{"formula": "dissociation of adsorbed IrCl3 into adsorbed IrCl2 and adsorbed Cl on the Si-terminated (011) surface of IrSi (b < a < c setting) precovered with 19.1 Ir per nm²", "case": "in-plane cell area 1.57 nm²", "xc": "r2SCAN+rVV10//rev-vdW-DF2", "remark": "the same calculation in rev-vdW-DF2 missed its lab check on clean surfaces' barriers; the surface itself rearranges", "energy of the transition state relative to the gas-phase reactant [eV]": -6.36}
{"formula": "an In vacancy with added H near the interface of amorphous HfO2 on amorphous In2O3", "case": "0.8 Å into the amorphous In2O3 from interface 1", "xc": "r²SCAN", "remark": "one site in one model; includes a wider rearrangement of the stack; not checked against measurements", "binding energy (positive if bound) relative to interstitial H 4.9 Å into the amorphous In2O3 (Fermi level at the VBM of amorphous In2O3) [eV]": -0.31}